compound  system  functional  remark  min. d(Si–Cu), adsorbate Si to surface Cu [angstrom]
trisilylamine adsorbed on bare Cu(100)  coverage 0.99 per nm², intact  rev-vdW-DF2  at best metastable, as a reacted form is lower in r2SCAN+rVV10  2.40